Simulation summary

compound	symmetry	system	method	remark	A_iso(¹⁷⁷Hf) [MHz]	axial part (A∥ − A_iso)/2 of the ¹⁷⁷Hf hyperfine tensor [MHz]
monoclinic HfO2	P2_1/c	complex formed by a W-for-Hf substitution and a Si-for-Hf substitution (W_Hf–Si_Hf), charge -2, spin 1, about C1 symmetry, nucleus: Hf with 7 O at 2.07 to 2.22 Å, 3.16 Å from the atom with the most spin	PBEsol on HSE06 geometries	hardly checked against measurements for such a metal; may be spin-contaminated; the isotropic part lacks core polarization	13.5	0.17